a-SiO₂ surface at a coverage of 4.1 F nm⁻², etch step (*O)3SiF + HF(g) + H2O(g) → (*O)2SiF2 + *OH + H2O(g) (HF breaking the Si-O back bond, with H2O as the proton's relay), at the silicon atom that originally has one 1.56 Å Si-F bond and 1.61, 1.62 and 1.64 Å Si-O bonds, losing the 1.64 Å bond, 1.45 nm² per cell
functional: HSE06-D3(BJ)//r2SCAN+rVV10 with a CCSD(T) cluster correction
remark: r2SCAN+rVV10 missed its lab check on barriers; one patch of a glass that a learned potential made; one site of one small amorphous model; the surface is metastable, as it has a lower form
barrier height ΔE‡ above the adsorbed pre-reaction complex: 1.02 eV
transition-state energy relative to the separated reactants: 0.15 eV
backward activation energy Ea,b (adsorbed products as reference): 1.87 eV